When GeSi₅N₈ [R3̄m, No. 166] (-2% equibiaxial strain in (0001)) is calculated with DFT (PBEsol), the energy relative to the unstrained cell is 17.52 meV/atom and the mean in-plane stress, positive in tension is -16.71 GPa.
When monoclinic zirconium(IV) oxide [P2₁/c, No. 14] (-0.75% equibiaxial strain in (010)) is calculated with rigid-ion Morse (force field), the energy relative to the unstrained cell is 1.062 meV/atom and the mean in-plane stress, positive in tension is -1.979 GPa.
We ran revPBE+D3(BJ) on wurtzite AlSb [P63mc] (-2.25% uniaxial strain along [0001], other dimensions held) and found that its energy relative to the unstrained cell is 5.607 meV/atom and its uniaxial stress, positive in tension is -2.855 GPa.
When WVN2 [P63/mmc] (+2.4% uniaxial strain along [11-20]) is calculated with MACE-MPA-0 (machine-learned potential), the energy relative to the unstrained cell is 7.181 meV/atom and the uniaxial stress, positive in tension is 9.953 GPa.
We ran PBE+D3(BJ) on rock-salt potassium fluoride ((111) biaxial strain, ε∥ = +3.6%, ε⊥ = 0) and found that its energy relative to the unstrained cell is 9.090 meV/atom and its mean in-plane stress, positive in tension is 2.272 GPa.
We ran PET-MAD-S 1.6 (machine-learned potential) on RuPtCu2Al8 [C222] (-0.75% biaxial strain in the (001) plane) and found that its energy relative to the unstrained cell is 0.965 meV/atom and its mean in-plane stress, positive in tension is -1.378 GPa.
We ran SevenNet-l3i5 (machine-learned potential) on the strontium calcium iron oxide SrCaFe₂O₆ [P4/mmm, No. 123] (+3% equibiaxial strain in (100)) and found that its energy relative to the unstrained cell is 13.50 meV/atom and its mean in-plane stress, positive in tension is 6.098 GPa.
When Sn₂OF₂ [C2/m, No. 12] (+0.8% equibiaxial strain in (100)) is calculated with rev-vdW-DF2 (remark: doubtful: the cell may not be fully relaxed), the energy relative to the unstrained cell is 0.023 meV/atom and the mean in-plane stress, positive in tension is 0.341 GPa.
When the barium calcium fluoride BaCa₂F₆ [P3̄m1, No. 164] (+1.6% equibiaxial strain in (0001)) is calculated with DFT (PBEsol), the energy relative to the unstrained cell is 2.083 meV/atom and the mean in-plane stress, positive in tension is 1.675 GPa.
When Si₁₁GeN₁₆ [P1, No. 1] (under uniaxial strain of +2% in the [001] direction, other dimensions fixed) is calculated with GFN1-xTB (tight binding), the energy relative to the unstrained cell is 4.191 meV/atom and the uniaxial stress, positive in tension is 5.873 GPa.
We ran DFT (PBE) on Cs₂Sn₂Br₃I₃ [Pmmm, No. 47] (-1.5% equibiaxial strain in (001)) (remark: doubtful) and found that its energy relative to the unstrained cell is 3.151 meV/atom.
We ran DFT (PBE) on wurtzite ZnS [P63mc] (-2% biaxial strain in the (0001) plane) and found that its energy relative to the unstrained cell is 7.871 meV/atom and its mean in-plane stress, positive in tension is -3.054 GPa.